* Ir6Pt2B8IBr2 (space group P-1): GGA-PBEsol ΔE_f -0.16 eV per atom
* Lu2Be17 (space group R-3m): r²SCAN magnetic moment 0.00 Bohr magnetons per atom